1. YPdPtAu (#47): DFT-r2SCAN mean interband ε2 from 800 to 2500 nm 24